{"formula": "gas-phase reaction Ni(CH₃O)Cl + CH₃OH → Ni(CH₃O)₂ + HCl", "xc": "ωB97X-D3(BJ)", "r(Ni–Cl) of the reacting bond in the first reactant [Å]": 2.08, "Ni–Cl Mayer bond order in the first reactant (reacting bond)": 1.08, "Hirshfeld partial charge on the Ni atom of the first reactant [e]": 0.40, "length of the hydrogen–oxygen bond that reacts in the second reactant [Å]": 0.96, "Mayer bond order in reactant 2 of the H–O bond involved in the reaction": 0.98}